Simulation summary

| compound | space group | case | functional | theoretical energy gap between occupied and unoccupied states [eV] |
|---|---|---|---|---|
| Sc₅AlN₆ | Pmmm, #47 | - | DFT-PBEsol | 0.074 |
| Sr₃SiCl₂ | C2/m, #12 | substitutional tellurium on the chlorine site (Te_Cl), sublattice concentration 1/10 | DFT (LDA) | 0.000 |